Simulation summary

| Compound | Symmetry | Case | Method | Calculated maximum bandgap in the neighbourhood of the Fermi energy [eV] | Calculated energy gap between occupied and unoccupied states [eV] |
|---|---|---|---|---|---|
| Zn3SeTe2 | P3m1 | neutral Se-on-Te antisite (site 1 of 2), 24-atom cell | HSE06@PBE | 1.453 | 1.453 |
| ordered Sc0.5In0.5N | Pmm2, no. 25 | - | hybrid DFT (HSE06) | 2.446 | 2.446 |